## Lu2CuCoO6 (space group P2_1/c, monoclinic)
DFT-r2SCAN results
calculated least direct gap: 0.56 eV